Calculated properties

Li2MgCdSb2 [P-4m2]
functional: DFT-PBEsol
wavenumber of the lowest-lying optical phonon at the Brillouin zone centre (negative if imaginary): 56.63 cm-1

SrTe [P63/mmc]
functional: DFT-r2SCAN
wavenumber of the lowest-lying optical phonon at the Brillouin zone centre (negative if imaginary): 79.71 cm-1
isotropic average of the lattice thermal conductivity tensor at 300 K: 4.877 W m⁻¹ K⁻¹
κL perpendicular to c at 300 K: 4.485 W m⁻¹ K⁻¹
c-axis lattice thermal conductivity at 300 K: 5.660 W m⁻¹ K⁻¹
Tr(κL)/3 at 300 K with zero isotopic mass variance: 5.003 W m⁻¹ K⁻¹